Computed values

NaTl2AcBr6 in P21/c; r2SCAN+rVV10; EFG tensor eigenvalue V_zz for Na: 0.21 ×10²¹ V/m²; Na quadrupolar asymmetry parameter η_Q: 0.56; Na quadrupolar coupling constant C_Q (absolute value): 0.524 MHz; maximum sodium nuclear quadrupole resonance (NQR) frequency: 0.275 MHz; EFG tensor eigenvalue V_zz for Tl: -4.53 ×10²¹ V/m²; Tl quadrupolar asymmetry parameter η_Q: 0.83
Rb2U3O20I4 in P-1, #2; DFT-r2SCAN; EFG tensor eigenvalue V_zz for Rb: 2.31 ×10²¹ V/m²; Rb quadrupolar asymmetry parameter η_Q: 0.82; Rb quadrupolar coupling constant C_Q (absolute value): 7.47 MHz; maximum rubidium nuclear quadrupole resonance (NQR) frequency: 4.13 MHz
Pd2Rh3Ti4 in C2/m, #12; DFT-r2SCAN; EFG tensor eigenvalue V_zz for Pd: 7.96 ×10²¹ V/m²; Pd quadrupolar asymmetry parameter η_Q: 0.49; Pd quadrupolar coupling constant C_Q (absolute value): 127 MHz; maximum palladium nuclear quadrupole resonance (NQR) frequency: 36.6 MHz
Ce2HfVN5 in Cmc21; DFT-r2SCAN; EFG tensor eigenvalue V_zz for Hf: 9.73 ×10²¹ V/m²; Hf quadrupolar asymmetry parameter η_Q: 0.79; Hf quadrupolar coupling constant C_Q (absolute value): 793 MHz; maximum hafnium nuclear quadrupole resonance (NQR) frequency: 159 MHz; EFG tensor eigenvalue V_zz for V: -4.46 ×10²¹ V/m²; V quadrupolar asymmetry parameter η_Q: 0.79
PdTi2C in R3m, #160; DFT-r2SCAN; EFG tensor eigenvalue V_zz for Pd: 13.8 ×10²¹ V/m²; Pd quadrupolar asymmetry parameter η_Q: 0.00; Pd quadrupolar coupling constant C_Q (absolute value): 220 MHz; maximum palladium nuclear quadrupole resonance (NQR) frequency: 66.0 MHz; EFG tensor eigenvalue V_zz for C: 0.34 ×10²¹ V/m²; C quadrupolar asymmetry parameter η_Q: 0.00
B8 aluminum arsenide; DFT-r2SCAN; EFG tensor eigenvalue V_zz for Al: 0.17 ×10²¹ V/m²; Al quadrupolar asymmetry parameter η_Q: 0.00; Al quadrupolar coupling constant C_Q (absolute value): 0.617 MHz; maximum aluminum nuclear quadrupole resonance (NQR) frequency: 0.185 MHz; EFG tensor eigenvalue V_zz for As: 1.27 ×10²¹ V/m²; As quadrupolar asymmetry parameter η_Q: 0.00
Ni2MnV in P4/mmm, #123; DFT-r2SCAN; EFG tensor eigenvalue V_zz for V: 1.07 ×10²¹ V/m²; V quadrupolar asymmetry parameter η_Q: 0.00; V quadrupolar coupling constant C_Q (absolute value): 1.34 MHz; maximum vanadium nuclear quadrupole resonance (NQR) frequency: 0.288 MHz; EFG tensor eigenvalue V_zz for Mn: -0.82 ×10²¹ V/m²; Mn quadrupolar asymmetry parameter η_Q: 0.00
PuLa3K4Te8 in R-3m, #166; r2SCAN+rVV10; EFG tensor eigenvalue V_zz for La: 1.95 ×10²¹ V/m²; La quadrupolar asymmetry parameter η_Q: 0.30; La quadrupolar coupling constant C_Q (absolute value): 9.69 MHz; maximum lanthanum nuclear quadrupole resonance (NQR) frequency: 2.06 MHz
C11H13CrNO5S in P-1, #2; r2SCAN+rVV10; EFG tensor eigenvalue V_zz for N: -6.68 ×10²¹ V/m²; N quadrupolar asymmetry parameter η_Q: 0.37; N quadrupolar coupling constant C_Q (absolute value): 3.30 MHz; maximum nitrogen nuclear quadrupole resonance (NQR) frequency: 2.78 MHz; EFG tensor eigenvalue V_zz for Cr: 6.29 ×10²¹ V/m²; Cr quadrupolar asymmetry parameter η_Q: 0.36
HfKPS5 in C2/m, #12; r2SCAN+rVV10; EFG tensor eigenvalue V_zz for K: -1.74 ×10²¹ V/m²; K quadrupolar asymmetry parameter η_Q: 0.12; K quadrupolar coupling constant C_Q (absolute value): 2.54 MHz; maximum potassium nuclear quadrupole resonance (NQR) frequency: 1.27 MHz; EFG tensor eigenvalue V_zz for Hf: 7.93 ×10²¹ V/m²; Hf quadrupolar asymmetry parameter η_Q: 0.92
SnCo5La12 in Immm, #71; DFT-r2SCAN; EFG tensor eigenvalue V_zz for Sn: 4.16 ×10²¹ V/m²; Sn quadrupolar asymmetry parameter η_Q: 0.49
La2WO10Te2 in C2/c, #15; DFT-r2SCAN; EFG tensor eigenvalue V_zz for La: 7.44 ×10²¹ V/m²; La quadrupolar asymmetry parameter η_Q: 0.15; La quadrupolar coupling constant C_Q (absolute value): 37.1 MHz; maximum lanthanum nuclear quadrupole resonance (NQR) frequency: 7.93 MHz; EFG tensor eigenvalue V_zz for W: -43.8 ×10²¹ V/m²; W quadrupolar asymmetry parameter η_Q: 0.13
YSr2AsO6 in R-3, #148; DFT-r2SCAN; EFG tensor eigenvalue V_zz for Sr: 2.10 ×10²¹ V/m²; Sr quadrupolar asymmetry parameter η_Q: 0.00; Sr quadrupolar coupling constant C_Q (absolute value): 15.5 MHz; maximum strontium nuclear quadrupole resonance (NQR) frequency: 2.59 MHz; EFG tensor eigenvalue V_zz for Y: 1.41 ×10²¹ V/m²; Y quadrupolar asymmetry parameter η_Q: 0.00
Ga2ZnAuY in I-4m2, #119; DFT-r2SCAN; EFG tensor eigenvalue V_zz for Y: 2.63 ×10²¹ V/m²; Y quadrupolar asymmetry parameter η_Q: 0.00; EFG tensor eigenvalue V_zz for Zn: -1.85 ×10²¹ V/m²; Zn quadrupolar asymmetry parameter η_Q: 0.00; Zn quadrupolar coupling constant C_Q (absolute value): 5.45 MHz; maximum zinc nuclear quadrupole resonance (NQR) frequency: 1.64 MHz
Zn3CuSr2Ge4 in P-4m2, #115; DFT-r2SCAN; EFG tensor eigenvalue V_zz for Sr: 1.76 ×10²¹ V/m²; Sr quadrupolar asymmetry parameter η_Q: 0.67; Sr quadrupolar coupling constant C_Q (absolute value): 13.0 MHz; maximum strontium nuclear quadrupole resonance (NQR) frequency: 2.08 MHz; EFG tensor eigenvalue V_zz for Cu: -0.71 ×10²¹ V/m²; Cu quadrupolar asymmetry parameter η_Q: 0.00
Sn2Hf6Si in P-62m, #189; DFT-r2SCAN; EFG tensor eigenvalue V_zz for Sn: 10.0 ×10²¹ V/m²; Sn quadrupolar asymmetry parameter η_Q: 0.00; EFG tensor eigenvalue V_zz for Si: -2.66 ×10²¹ V/m²; Si quadrupolar asymmetry parameter η_Q: 0.00
BaCuTe2S4 in I-42m; DFT-r2SCAN; EFG tensor eigenvalue V_zz for Ba: -5.22 ×10²¹ V/m²; Ba quadrupolar asymmetry parameter η_Q: 0.00; Ba quadrupolar coupling constant C_Q (absolute value): 29.8 MHz; maximum barium nuclear quadrupole resonance (NQR) frequency: 14.9 MHz; EFG tensor eigenvalue V_zz for Cu: -1.57 ×10²¹ V/m²; Cu quadrupolar asymmetry parameter η_Q: 0.00
ordered LaCu2In0.5Ga1.5 in P-4m2, #115; DFT-r2SCAN; EFG tensor eigenvalue V_zz for La: 5.84 ×10²¹ V/m²; La quadrupolar asymmetry parameter η_Q: 0.16; La quadrupolar coupling constant C_Q (absolute value): 29.1 MHz; maximum lanthanum nuclear quadrupole resonance (NQR) frequency: 6.22 MHz; EFG tensor eigenvalue V_zz for In: -8.87 ×10²¹ V/m²; In quadrupolar asymmetry parameter η_Q: 0.00
SnFe2Br8 in C2/m, #12; r2SCAN+U+rVV10; EFG tensor eigenvalue V_zz for Fe: -3.51 ×10²¹ V/m²; Fe quadrupolar asymmetry parameter η_Q: 0.53; EFG tensor eigenvalue V_zz for Sn: -2.41 ×10²¹ V/m²; Sn quadrupolar asymmetry parameter η_Q: 0.61
RhCoTa2 in P4/mmm, #123; DFT-r2SCAN; EFG tensor eigenvalue V_zz for Ta: 2.80 ×10²¹ V/m²; Ta quadrupolar asymmetry parameter η_Q: 0.00; Ta quadrupolar coupling constant C_Q (absolute value): 215 MHz; maximum tantalum nuclear quadrupole resonance (NQR) frequency: 46.0 MHz; EFG tensor eigenvalue V_zz for Co: -1.17 ×10²¹ V/m²; Co quadrupolar asymmetry parameter η_Q: 0.00
AlZnAu6Ba2 in R-3m, #166; DFT-r2SCAN; EFG tensor eigenvalue V_zz for Ba: -3.22 ×10²¹ V/m²; Ba quadrupolar asymmetry parameter η_Q: 0.00; Ba quadrupolar coupling constant C_Q (absolute value): 18.4 MHz; maximum barium nuclear quadrupole resonance (NQR) frequency: 9.18 MHz; EFG tensor eigenvalue V_zz for Zn: -6.33 ×10²¹ V/m²; Zn quadrupolar asymmetry parameter η_Q: 0.00
CuAgZn in C2/m; DFT-r2SCAN; EFG tensor eigenvalue V_zz for Zn: 1.05 ×10²¹ V/m²; Zn quadrupolar asymmetry parameter η_Q: 0.50; Zn quadrupolar coupling constant C_Q (absolute value): 3.09 MHz; maximum zinc nuclear quadrupole resonance (NQR) frequency: 0.887 MHz
PtBa4SBr2 in P2/m, #10; r2SCAN+rVV10; EFG tensor eigenvalue V_zz for S: 1.19 ×10²¹ V/m²; S quadrupolar asymmetry parameter η_Q: 0.27; S quadrupolar coupling constant C_Q (absolute value): 2.00 MHz; maximum sulfur nuclear quadrupole resonance (NQR) frequency: 1.01 MHz
PdTi6Ge2 in P-62m, #189; DFT-r2SCAN; EFG tensor eigenvalue V_zz for Pd: 18.2 ×10²¹ V/m²; Pd quadrupolar asymmetry parameter η_Q: 0.06; Pd quadrupolar coupling constant C_Q (absolute value): 291 MHz; maximum palladium nuclear quadrupole resonance (NQR) frequency: 87.3 MHz; EFG tensor eigenvalue V_zz for Ge: 8.72 ×10²¹ V/m²; Ge quadrupolar asymmetry parameter η_Q: 0.03
SrRu2BP in I4mm; DFT-r2SCAN; EFG tensor eigenvalue V_zz for P: -0.89 ×10²¹ V/m²; P quadrupolar asymmetry parameter η_Q: 0.00
AgMg4Sr in Pmma, #51; DFT-r2SCAN; EFG tensor eigenvalue V_zz for Sr: 2.85 ×10²¹ V/m²; Sr quadrupolar asymmetry parameter η_Q: 0.34; Sr quadrupolar coupling constant C_Q (absolute value): 21.0 MHz; maximum strontium nuclear quadrupole resonance (NQR) frequency: 3.47 MHz; EFG tensor eigenvalue V_zz for Ag: 2.83 ×10²¹ V/m²; Ag quadrupolar asymmetry parameter η_Q: 0.34
Ni4ZrGe2 in P42/mnm, #136; DFT-r2SCAN; EFG tensor eigenvalue V_zz for Zr: 1.87 ×10²¹ V/m²; Zr quadrupolar asymmetry parameter η_Q: 0.38; Zr quadrupolar coupling constant C_Q (absolute value): 7.95 MHz; maximum zirconium nuclear quadrupole resonance (NQR) frequency: 2.32 MHz; EFG tensor eigenvalue V_zz for Ni: 0.58 ×10²¹ V/m²; Ni quadrupolar asymmetry parameter η_Q: 0.23
Rh3NiLa2As4 in P-4m2, #115; DFT-r2SCAN; EFG tensor eigenvalue V_zz for La: -1.23 ×10²¹ V/m²; La quadrupolar asymmetry parameter η_Q: 0.05; La quadrupolar coupling constant C_Q (absolute value): 6.14 MHz; maximum lanthanum nuclear quadrupole resonance (NQR) frequency: 1.31 MHz; EFG tensor eigenvalue V_zz for Ni: 0.41 ×10²¹ V/m²; Ni quadrupolar asymmetry parameter η_Q: 0.00
C8H20F4O4Te in P21, #4; r2SCAN+rVV10; EFG tensor eigenvalue V_zz for Te: -38.2 ×10²¹ V/m²; Te quadrupolar asymmetry parameter η_Q: 0.35
NbSbO4 in Pnna; DFT-r2SCAN; EFG tensor eigenvalue V_zz for Nb: 9.29 ×10²¹ V/m²; Nb quadrupolar asymmetry parameter η_Q: 0.64; Nb quadrupolar coupling constant C_Q (absolute value): 71.9 MHz; maximum niobium nuclear quadrupole resonance (NQR) frequency: 11.6 MHz; EFG tensor eigenvalue V_zz for Sb: -33.8 ×10²¹ V/m²; Sb quadrupolar asymmetry parameter η_Q: 0.39
In2MnTl2Cl6 in C2/m, #12; r2SCAN+U+rVV10; EFG tensor eigenvalue V_zz for In: 5.82 ×10²¹ V/m²; In quadrupolar asymmetry parameter η_Q: 0.96; In quadrupolar coupling constant C_Q (absolute value): 109 MHz; maximum indium nuclear quadrupole resonance (NQR) frequency: 16.7 MHz
ZnMnBaP in P4/nmm, #129; r2SCAN+rVV10; EFG tensor eigenvalue V_zz for Ba: -10.4 ×10²¹ V/m²; Ba quadrupolar asymmetry parameter η_Q: 0.00; Ba quadrupolar coupling constant C_Q (absolute value): 59.2 MHz; maximum barium nuclear quadrupole resonance (NQR) frequency: 29.6 MHz; EFG tensor eigenvalue V_zz for Mn: 1.57 ×10²¹ V/m²; Mn quadrupolar asymmetry parameter η_Q: 0.00